First-principles data

cubic KVCl₆ [F-43m, cubic] | PBEsol | heat of formation -1.3 eV per atom
cubic SnZn₃S₄ [P-43m, cubic] | HSE06 | heat of formation -0.6 eV per atom
monoclinic Sb₂Si₂O₇ [C2/m, monoclinic] | SevenNet-0+D3(BJ) (machine-learned potential) (remark: doubtful: it relaxed to a cell whose proportions differ from the given one's by over 8%) | heat of formation -2.1 eV per atom
monoclinic Sc₃As₂Se [C2/c, monoclinic] | HSE06 (remark: doubtful: it includes the strain energy of another functional's geometry) | heat of formation -1.7 eV per atom
Hf2ZrTiS8 [Pm], sheet, 1 layer | rev-vdW-DF2 | heat of formation -1.6 eV per atom
hexagonal LuLi₄Ag [P6/mmm, hexagonal] | r²SCAN+D3(BJ)+SOC (remark: doubtful: it includes the strain energy of another functional's geometry) | heat of formation 0.0 eV per atom
rhombohedral Ca₄Tl₄S₄BrCl₃ [R3m, rhombohedral] | PET-OMat-S (machine-learned potential) (remark: doubtful: it includes the strain energy of another functional's geometry) | heat of formation -1.6 eV per atom
monoclinic Sn₂GeSi₂C [Cm, monoclinic] | LDA (remark: doubtful: it includes the strain energy of another functional's geometry) | heat of formation 0.4 eV per atom
monoclinic Pd₅Te [C2/m, monoclinic] | r²SCAN+rVV10 (remark: doubtful: it includes the strain energy of another functional's geometry) | heat of formation -0.2 eV per atom
Zr2PdGa [P4/mmm] | AM05 | heat of formation -0.6 eV per atom
Lu3NiGa2In2Ge [Amm2] | r2SCAN | heat of formation -0.6 eV per atom
tetragonal HfAuAg [P4/mmm, tetragonal] | r2SCAN | heat of formation -0.3 eV per atom